SrRuSe3 (space group Pnma); vdW-DF-cx (remark: doubtful: it includes the strain energy of another functional's geometry); formation energy from the elements -0.77 eV atom⁻¹
Fe7Al (space group Fm-3m), same cell size and shape as Ni7Al; GGA-PBEsol (remark: doubtful); magnetic moment 0.81 μ_B/atom
Hf3FeRh2 (space group P4/mmm); GGA-PBEsol; magnetic moment 0.04 μ_B/atom
ZrHfN2 (space group P3m1); LAK (remark: doubtful: it includes the strain energy of another functional's geometry); formation energy from the elements -1.82 eV atom⁻¹
SrMnBi2 (space group I-4m2), at p = 6 GPa; GGA-PBEsol; unit-cell parameter a 4.399 Å; lattice parameter c 20.72 Å; density 9.285 g cm⁻³; ⟨dNN⟩ 2.960 Å; shortest Mn–neighbor distance in the first coordination shell 2.725 Å; distance from manganese to the furthest atom in its first coordination sphere 2.725 Å
NbW4V5 (space group P4/mmm), same cell size and shape as NbW4Mo5; PET-OMat-S (machine-learned potential); bulk modulus B0 170 GPa
Hg2SiTe4 (space group I-42m); MACE-MPA-0 (machine-learned potential); average volume per atom 36.1 Å³/atom
Ga3B4As4Sb3 (space group R3m); GGA-PBEsol; DOS within ~0.4 eV of EF 0.324 states/eV per atom
Hf3Ta2RuN6 (space group P3m1); PBEsol+DMFT; largest paramagnetic-state d-shell local moment at long times 0.078 μ_B; largest unscreened (instantaneous) d-shell local moment 1.503 μ_B; QP mass enhancement 1.041
ZrNb2Mn (space group P4/mmm), uniaxial strain ∥ [110]: +4.5%; HSE; calculated band gap 0.00 eV
LaCoSn6 (space group P4/mmm); r²SCAN; DOS within ~0.2 eV of EF 0.876 states/eV per atom
PbSe (space group Pm-3m), at 4 GPa; r²SCAN (remark: doubtful); DOS within ~0.2 eV of EF 0.330 states/eV per atom